Simulation summary

When Ge2SiSe4 [P21/c] is calculated with r²SCAN+rVV10, the conduction-band density-of-states effective mass is 1.3 m₀, the effective density of states in the conduction band at room temperature is 3.6e+19 cm^-3, the E_CB2 − E_CB1 is 0.01 eV, the mh is 0.76 m₀, the mdh* is 0.77 m₀ and the NV (300 K) is 1.7e+19 cm^-3.
When TaNbSi2Sb2 [P4mm] is calculated with r2SCAN meta-GGA, the nearest-neighbour spacing d(Si–Si) is 2.59 Å, the shortest Ta–Si bond length is 2.67 Å, the shortest Nb–Si bond length is 2.68 Å, the shortest Nb–Sb bond length is 2.84 Å and the shortest Ta–Sb bond length is 2.84 Å.
When La2Pd4AuGa3 [P-4m2] is calculated with r2SCAN meta-GGA, the average volume of lanthanum atoms by Bader partitioning is 21.9 Å^3, the average volume of palladium atoms by Bader partitioning is 21.1 Å^3, the average volume of gold atoms by Bader partitioning is 22.7 Å^3 and the average volume of gallium atoms by Bader partitioning is 16.0 Å^3.
When KZr2(PO4)3 [R-3c] is calculated with r²SCAN shifted to the HSE06 gap, the optical absorption edge at 1 μm⁻¹ (direct transitions only) is 6.46 eV, the calculated absorption edge offset above Eg is 0.17 eV, the optical absorption edge at 10 μm⁻¹ (direct transitions only) is 6.60 eV, the direct absorption coefficient at 589 nm is 0.00 per μm and the ideal PCE at 0.5 μm absorber thickness (direct transitions only) is 0.0 %.
We ran r²SCAN+U shifted to the HSE06 gap on Ba3PaV2O9 [Cm] and found that its refractive index n in the crystallographic c direction at λ = 589 nm is 2.97, its real part of the refractive index for E ∥ b at 589 nm is 3.47 and its n (E ∥ a, λ = 589 nm) is 4.05.
When Sc3TiNi8 [R3m] is calculated with r2SCAN meta-GGA, the average Sc Bader charge is 1.50 e, the average Ti Bader charge is 1.32 e and the average Ni Bader charge is -0.73 e.
We ran r²SCAN+U+rVV10 on MgV8O20 [Pm] and found that its stiffness coefficient c44 is 33.5 GPa, its stiffness coefficient c55 is 23.8 GPa, its stiffness coefficient c66 is 48.1 GPa, its stiffness coefficient c15 is 3.1 GPa, its stiffness coefficient c25 is 5.8 GPa and its stiffness coefficient c35 is 6.9 GPa.
When CaSnSe2 [P4/nmm] is calculated with r²SCAN+rVV10, the E_hull is 40 meV per atom, the cohesive energy (E_coh) is 4.14 eV per atom, the ρ_calc is 4.96 g/cm³ and the ΔHf (incl. SOC) is -1.361 eV per atom.
When CsRbRhF6 [P3m1] is calculated with r²SCAN shifted to the HSE06 gap, the refractive index extrapolated to infinite wavelength is 1.62, the clamped-ion dielectric permittivity ε(∞) is 2.62, the n(589 nm) is 1.66, the Δn(λ → ∞) is 0.028, the optical birefringence at 589 nm is 0.049 and the optical absorption edge at 1 μm⁻¹ (direct transitions only) is 2.40 eV.
When CaMgAu2 [R-3m] is calculated with r2SCAN meta-GGA, the Ca 3d projected DOS at the Fermi level (states/eV per Ca atom) is 0.43 and the Au 5d projected DOS at the Fermi level (states/eV per Au atom) is 0.042.
We ran r2SCAN meta-GGA on ErNiGa4 [Cmcm] and found that its width of the energy range where the principal components of Re ε differ in sign is 0.00 eV and its interband ε2 averaged over 800–2500 nm is 43.
We ran r2SCAN meta-GGA on YPdCuZn [R3m] and found that its width of the energy range where the principal components of Re ε differ in sign is 0.00 eV and its interband ε2 averaged over 800–2500 nm is 26.
When olivine-type NaTbGeO4 is calculated with r2SCAN meta-GGA, the m*h,b is 1.4 m₀ and the hole effective mass along the c axis is 4.6 m₀.
We ran r2SCAN meta-GGA on ZnAl2S4 [Pm] and found that its average volume of zinc atoms by Bader partitioning is 13.0 Å^3, its average volume of aluminum atoms by Bader partitioning is 5.3 Å^3 and its average volume of sulfur atoms by Bader partitioning is 30.7 Å^3.
When Ba3GeAs4 [Pnma] is calculated with r²SCAN+rVV10, the dE_g/dP is 42.1 meV/GPa, the calculated derivative of the band gap with respect to ln V is -1.60 eV, the calculated logarithmic volume derivative of the minimum direct bandgap is -2.00 eV and the K is 38.0 GPa.
We ran r2SCAN meta-GGA on CaY2Al6 [P6/mmm] and found that its ωp is 4.56 eV, its RMS Fermi velocity is 6.68 ×10⁵ m/s, its ρλ is 16.3 ×10⁻¹⁶ Ω m², its plasma frequency along the direction where it is lowest is 4.01 eV, its max. plasma freq. is 5.50 eV and its best-axis ρλ is 11.9 ×10⁻¹⁶ Ω m².